Crystal & Symmetry & Case & Method & Remark & Result \\
\hline
β-Si3N4 & P63/m & C on Si's site next to C on Si's site, net spin 1 μB at charge -1 and 0 μB at charge -2, in a metastable form at charge -2 & DD-r2SCAN & one charge is never the lowest (negative U) & transition level above valence band (-1/-2) 5.29 eV; transition level below conduction band (-1/-2) 1.66 eV \\
MgZnSe2 & P-4m2, no. 115 & boron atom occupying a selenium lattice site (B_Se), ordered alloy & r2SCAN+rVV10 with HSE06 band edges & a charge may not be stable; the host's gap may be too narrow & transition level above valence band (-1/-2) 2.77 eV; transition level below conduction band (-1/-2) 0.18 eV \\
Si2CN4 (silicon carbodiimide nitride) & Aea2, no. 41 & vanadium atom occupying a carbon lattice site & r2SCAN with HSE06 band edges & not converged with the cell's size; less sure for a partly filled d or f shell; a charge may not be stable; the carriers may be the host's own; the host's gap may be too narrow; this method missed its lab check & transition level above valence band (+2/+1) 0.03 eV; transition level below conduction band (+2/+1) 5.74 eV \\
beta-gallia & C2/m, no. 12 & rhodium atom occupying a gallium lattice site (Rh_Ga), 6-fold O-coordinated Ga site, mean distance 2.00 Å, total magnetic moment 2 μB for q = +2 and 1 μB for q = +1 & HISS & this method missed its lab check & transition level above valence band (+2/+1) 0.50 eV; transition level below conduction band (+2/+1) 4.89 eV \\
4H-carborundum & - & carbon–carbon complex (C_Si–C_i), lowest-energy structure taken separately for each charge & HSE06 & the spin is unsure; not checked against measurements & transition level above valence band (+1/0) 1.62 eV; pressure coefficient of the transition level's height above the valence band (+1/0) 4 meV/GPa; pressure coefficient of the transition level's depth below the conduction band (+1/0) -2 meV/GPa \\
Ga3AlP4 & P-43m, no. 215 & iridium atom occupying a gallium lattice site (Ir_Ga), ordered alloy & HSE06 & spin-orbit coupling matters here, and is left out; less sure for a partly filled d or f shell; a charge may not be stable & transition level above valence band (-1/-2) 2.11 eV; transition level below conduction band (-1/-2) 0.18 eV \\
tetragonal magnesium difluoride & - & barium atom occupying a magnesium lattice site (Ba_Mg) & DD-RSH-CAM & the host's gap may be too wide & transition level above valence band (+1/0) 3.30 eV; transition level below conduction band (+1/0) 10.92 eV \\
wurtzite gallium(III) nitride & P6_3mc, no. 186 & iron–vacancy complex (Fe_Ga–V_N), overall spin moment 4 μB when the defect charge is +2, 5 μB when it is +1 & HISS & this method missed its lab check & transition level above valence band (+2/+1) 1.45 eV; transition level below conduction band (+2/+1) 2.61 eV \\